Simulation summary

Crystal; Case; Functional; Remark; Result
chlorine substituting for oxygen in amorphous InGaZnO4; -; DFT-r2SCAN; "a learned potential made the glass; not checked against measurements"; "standard deviation over sites of the reaction energy of filling the O vacancy (from ½Cl2, charge 0 when empty and +1 when filled, Fermi level at the conduction band minimum) 0.54 eV; standard deviation over sites of the reaction energy of filling the O vacancy (from ½Cl2, charge +2 when empty and +1 when filled, Fermi level at the conduction band minimum) 0.58 eV"
solution-phase equilibrium C2H6O7P2²⁻ + [Cd(H2O)7]²⁺ ⇌ [Cd(C2H6O7P2)(H2O)4]⁰ + 3 H2O (solvent: water); ligand, in any protonation state: 1-hydroxyethane-1,1-diphosphonate; PBE0-D3(BJ)/SMD//B3LYP-D4 with 12 explicit outer waters; "the same calculation in ωB97M-V/SMD missed its lab check; the method's mean absolute error on like measurements is 2.2 log units"; log10 of the binding constant at 25 °C 11.6
Ir(CH2CHCH2)2* + O* → Ir(CH2CHCH2)(CH2CCH2)* + OH* on Ir(211); -; rev-vdW-DF2; this method puts whole depositions too far uphill; reaction energy (each species adsorbed separately) -0.09 eV
cleavage of the WClBr2–Cl bond in gas-phase WCl2Br2; -; r2SCAN-D4//ωB97X-D3(BJ); not checked against measurements; bond dissociation energy at 0 K 4.06 eV